DFT results

AlN, B_Al–Ca_Al, charge 0, spin 1/2, about Cs symmetry, nucleus: Al with 4 N at 1.88 to 1.90 Å, 4.59 Å from the atom with the most spin, mean of 2 alike by HSE06 => quadrupole coupling constant CQ(²⁷Al) 1.02 MHz, electric field gradient asymmetry parameter 0.83, Voronoi atomic spin population ρ 0.004 electrons, PAW-sphere p spin population of the atom 0.002 electrons, d-orbital spin population in the atom's PAW sphere 0.001 electrons
alpha-Al2O3 [R-3c], Ca on Al's site next to Zr on Al's site, charge -1, spin 1/2, about C3 symmetry, nucleus: Al with 6 O at 1.84 to 2.01 Å, 3.53 Å from the atom with the most spin, mean of 3 alike by DD-PBE0 on HSE06 geometries => quadrupole coupling constant CQ(²⁷Al) -4.88 MHz, Voronoi atomic spin population ρ 0.001 electrons